First-principles data

AlFeO2Sr6 in Fm-3m, -1.5% uniaxial strain along [111], other dimensions held by DFT (PBEsol) → average nearest-neighbor distance 2.732 Å, smallest first-neighbour distance of strontium 2.525 Å, maximum distance from Sr to its first-shell neighbors 2.528 Å
LaSe2 (lanthanum diselenide) in Immm by DFT (r2SCAN) → atomic volume 29.8 Å3/atom